Simulation summary

OH- and NH-terminated β-Si₃N₄(0001) (6.0 OH/nm², 6.0 NH/nm²), reaction Ru(tmm)(CO)3 → Ru(tmm)(CO)2* + CO (Ru(tmm)(CO)3 = tricarbonyl(trimethylenemethane)ruthenium) at a full inhibitor layer of (dimethylamino)trimethylsilane (bound by SiMe3(NMe2) + H* → SiC3H9* + C2H7N; 2.0 per nm²), 1.50 nm² surface unit cell, gas-phase pressure of 10 Pa; transition-state theory on r2SCAN+rVV10 (remark: not checked against measurements; a higher saddle may lie on the way; an unconfirmed saddle; the slab has a lower form; with estimated vibrations); log10 of the net rate per site in s⁻¹ at 150 °C, for this reaction in the absence of competing ones: -30.5; log10 of the net rate per site in s⁻¹ at 250 °C, for this reaction in the absence of competing ones: -24.7; log10 of the net rate per site in s⁻¹ at 350 °C, for this reaction in the absence of competing ones: -20.7
amorphous TiO₂ film surface with an areal OH density of 4.1/nm², reaction MoCl5 → MoCl4* + Cl* at a full inhibitor layer of ethanol (bound by EtOH + OH* → C2H5O* + H2O; 4.1 per nm²), less one molecule per cell,, cell footprint 1.46 nm²; HSE06-D3(BJ)//r2SCAN+rVV10 (remark: not checked against measurements; from a constrained structure, not a true saddle; one patch of a glass that a learned potential made; the constraint may raise the top); transition-state energy relative to the separated reactants: -1.48 eV; transition-state energy relative to the adsorbed state: 0.09 eV; shift of the transition-state energy by the inhibitor, inhibited less uninhibited surface, each at its best site: 0.09 eV
B-transfer step from adsorbed BBB to the Ru(101̄5) surface, BBB* → B2* + B*; optB88-vdW//rev-vdW-DF2 (remark: not checked against measurements); reaction energy with each species adsorbed separately: 0.17 eV
amorphous In-Ga-Zn oxide (In:Ga:Zn = 3:1:2), O atom (bonded to 3 In and 1 Zn; 3.86 Å from the defect) at interstitial H (charge -1; as H on metal; nearest metals In at 1.7 Å, In at 3.1 Å, In at 3.3 Å, Ga at 3.6 Å and Zn at 3.7 Å); HSE06 on r2SCAN geometries (remark: such values missed their lab check; a learned potential made the glass; usually not the lowest form at this charge); ¹⁷O C_Q: -3.63 MHz
α-cristobalite SiO₂ (101) with silanol number α_OH = 4.9 nm⁻² (single silanols), surface O atom (bonded to Si, and to Hf of the adsorbate; 0.4 Å below the adsorbate-free surface's top heavy atom) beside the adsorbed product of the step O-Hf(NEtMe)3* + glycol → O-Hf(NEtMe)2(OCH2CH2OH)* + HNEtMe (earlier: Hf(NEtMe)4 binds at O-H and loses NEtMe as HNEtMe), areal coverage of 0.61 per square nanometer; HSE06 ΔSCF on r2SCAN+rVV10 geometries (remark: its lab check passed, but had no case like this; the product may have lower forms); O 1s core ionization energy (relative to the vacuum level of the surface with no adsorbate, calibrated using one experimental peak): 536.36 eV; O 1s CLS relative to the substrate component: -1.60 eV
cubic platinum (Fm3̄m), suspended (100)-oriented film, 2.94 nm in thickness,, 15 monolayers, 300 K, transport along [001]; PBEsol + non-self-consistent spin-orbit coupling (remark: not checked against measurements); Sharvin conductance per unit width: 51.7 G₀/nm; ballistic conductance per unit cross-sectional area: 1.36 ×10¹⁵ S/m²; ballistic conductance per unit area normalised by its bulk value: 0.774; ratio of electrical conductivity to that of the bulk for a common constant relaxation time: 0.604
3R-MoS2 (R3m), Si on Mo's site; DD-RSH-CAM; minimum Si–S interatomic distance in charge state 0: 2.20 Å; Si displacement from the ideal lattice site, charge state 0: 0.47 Å; minimum Si–S interatomic distance in charge state -1: 2.27 Å; Si displacement from the ideal lattice site, charge state -1: 0.03 Å; minimum Si–S interatomic distance in charge state -2: 2.31 Å; Si displacement from the ideal lattice site, charge state -2: 0.00 Å
germanium-I, rhenium substitutional (Re_Ge), at the measured lattice, charge -1, atom: Ge with 1 Re at 2.39 Å and 3 Ge at 2.46 Å, 2.4 Å from the defect; HSE06 ΔSCF on r2SCAN geometries (remark: such values missed their lab check; one k-point can split like atoms by about 0.3 eV); Ge 2p binding energy shift with respect to the pristine bulk: -0.75 eV
am-Al₂O₃ with a surface OH concentration of 7.2 per nm², F atom (bonded to Xe) of intact adsorbed XeF2, areal coverage of 0.90 per square nanometer; r2SCAN+rVV10 (remark: one small patch, and a learned potential made the glass; the surface is metastable, as it has a lower form; at best metastable, as a reacted form is lower); interatomic distance between bonded F and Xe atoms: 1.95 Å; z − z(top heavy atom of the adsorbate-free surface): 1.5 Å
low-density amorphous structure of InGaZnO₄ at 4.75 grams per cubic centimetre, O atom (bonded to 1 In, 1 Ga and 2 Zn at 1.87 to 2.23 Å), sample 1, generated by quenching, no defect introduced; r2SCAN meta-GGA (remark: such values missed their lab check; a learned potential made the glass); ¹⁷O C_Q: 3.28 MHz; electric field gradient asymmetry parameter: 0.44
ferroelectric lithium niobate (R3c), arsenic substituting for lithium (As_Li); DD-RSH-CAM; E(+2/+4) - E_VBM: 3.92 eV; E_CBM - E(+2/+4): 2.38 eV
F-terminated Si(100)-(2×1) (one F per dimer atom), etch step (*Ge)2(*GeF)SiF + HF(g) → (*Ge)(*GeF)SiF2 + *GeH (HF breaking the Si-Ge back bond; Ge in place of three of the site's Si neighbours), computational cell spanning 1.18 nm² in the surface plane; r2SCAN+rVV10 (remark: not checked against measurements); ΔE_ads prior to reaction (< 0 when bound): -0.42 eV; energy of reaction (infinitely separated reactants to product): -0.72 eV
neutral P atom interacting with a neutral Zn atom in vacuum, lowest state identified, atoms colliding head-on, vs. initial relative kinetic energy; scalar-relativistic Hartree-Fock (remark: not checked against measurements); closest-approach distance at 1 eV: 2.015 Å; closest-approach distance at 3 eV: 1.800 Å; closest-approach distance at 10 eV: 1.491 Å; closest-approach distance at 30 eV: 1.197 Å; closest-approach distance at 100 eV: 0.902 Å; closest-approach distance at 300 eV: 0.691 Å
TiSi₂(131) surface step NH₂(ad) → NH(ad) + H(ad) (Strukturbericht C54, Si/Ti-terminated, cell edges a < b < c); optB88-vdW//rev-vdW-DF2 (remark: not checked against measurements); reaction energy with each species adsorbed separately: -0.40 eV
gas-phase dissociation InCl3(NMe3)⁺ (in loosely held pieces) → InCl3 + NMe3⁺; ωB97M-V//ωB97X-D3(BJ) (remark: not checked against measurements); ΔE_diss(0 K): 0.36 eV
the gas-phase oxidative addition RhCl(CO)2 + Si2H6 → Rh(SiH3)2Cl(CO)2; r2SCAN-D4//ωB97X-D3(BJ) (remark: the same calculation in ωB97M-V missed its lab check on activation energies); enthalpy of the singlet transition state relative to the separated reactants at 298 K: -80.1 kJ/mol